Simulation summary

HfCuGa (P$\bar{6}$m2, no. 187) by PBEsol → bulk resistivity at room temperature 23 uOhm cm
CaAg$_5$Mg (I$\bar{4}$m2, no. 119) by HSE06 → formation energy per atom -0.2 eV atom⁻¹
Au$_3$Ag (Pmm2, no. 25) by EAM (force field) → mean atomic volume 17 Å3/atom
Mg$_2$Zn$_3$S$_4$Te (R3m, no. 160) by LDA → mean atomic volume 22 Å3/atom
Ta4Al (I4/m) by r2SCAN-L → formation energy per atom -0.1 eV atom⁻¹ [experiment: Ta4Al (phase not stated): formation enthalpy -0.0902 eV/atom (298 K, Knudsen effusion mass spectrometry)]
Ag2S3 (Fdd2) by PBEsol → lowest optical-branch frequency at the BZ center (negative for an imaginary mode) 10.73 cm^-1
Mg$_2$ZnCdSe$_4$ (I$\bar{4}$, no. 82) by r2SCAN (remark: without LO-TO splitting) → highest phonon wavenumber at q = 0 (without LO–TO splitting) 298 cm^-1
Sc$_2$ZrPdPt$_2$ (C2/c, no. 15) by SevenNet-0 (machine-learned potential) → lowest optical-branch frequency at the BZ center (negative for an imaginary mode) -45.37 cm^-1
moissanite-6H (carborundum), (0001) biaxial strain, ε$_∥$ = +2.4%, ε$_⊥$ = 0 by WC → calculated band gap E$_g$ 1.8 eV [experiment: unstrained SiC (6H, P63mc): band gap 2.86 eV (300 K)]
L12 VIr$_3$ by PBEsol → electronic DOS in a window of about ±0.2 eV centered on the Fermi energy 0.563 states/eV per atom, average electron speed at the Fermi level 4.709 10⁵ m/s, direction-averaged Drude plasma frequency 5.554 eV, directionally averaged resistivity–mean free path product 10.37 10⁻¹⁶ Ω m²
WVSiGe (Pmm2), on the lattice of WTiSiGe by r2SCAN → electronic DOS in a window of about ±0.2 eV centered on the Fermi energy 0.691 states/eV per atom
B2Fe2Tb (I4/mmm, tetragonal) by r2SCAN (remark: doubtful: it relaxed to a cell whose proportions differ from the given one's by over 8%) → magnetic moment per atom 1.9 μ_B/atom
Y$_4$BiP$_2$Se (P2/m, no. 10) by AM05 → calculated band gap E$_g$ 0.0 eV
ordered Hf$_{0.5}$Zr$_{0.5}$S$_2$ (P2/m, no. 10) by HSE06+D3 (remark: without LO-TO splitting) → highest phonon wavenumber at q = 0 (without LO–TO splitting) 354 cm^-1
GaAl3N3As (R3m) by vdW-DF3-opt1 → mean atomic volume 13 Å3/atom
Zn3Al3Sb2AsSe3 (Cm) by LDA → formation energy per atom -0.5 eV atom⁻¹
TaGeSi (Cmmm) by HSE06 → calculated band gap E$_g$ 0.0 eV [experiment: TaGeSi (phase not stated): band gap 0 eV (metallic, no gap)]
Ga$_2$STe$_2$ (Cc, no. 9) by TASK → hole eff. mass (directional harmonic avg.) 0.522 m_0
Ag$_2$PbCl$_4$ (C2/m, no. 12) by PET-MAD-S 1.6 (machine-learned potential) → G$_{Hill}$ 6.51 GPa, Young's modulus (Voigt–Reuss–Hill average) 17.91 GPa, Poisson's ratio ν$_H$ in the Hill approximation 0.374, longitudinal sound velocity v$_l$ (polycrystalline) 2.590 km s⁻¹, isotropic aggregate V$_S$ 1.161 km s⁻¹, Θ$_D$ (elastic) 128.8 K
Cs4H4S2TeSe (Cm) by DD-r2SCANH → calculated band gap E$_g$ 5.2 eV
LiSr$_2$CuO$_4$ (P4/mmm, no. 123) by HSE06 (remark: without LO-TO splitting) → highest phonon wavenumber at q = 0 (without LO–TO splitting) 612 cm^-1
LaFeGa$_5$ (P4/mmm, no. 123), same cell size and shape as ScFeGa$_5$ by r2SCAN (remark: without LO-TO splitting) → highest phonon wavenumber at q = 0 (without LO–TO splitting) 319 cm^-1
CaInVF$_6$ (P312, no. 149), uniaxial [0001] strain of -1.5% by r2SCAN → largest atomic spin magnetic moment 1.650 Bohr magnetons
SrAl$_2$C$_2$ (P$\bar{3}$m1, no. 164), biaxially strained by -1% in the (0001) plane by LAK → mean atomic volume 14 Å3/atom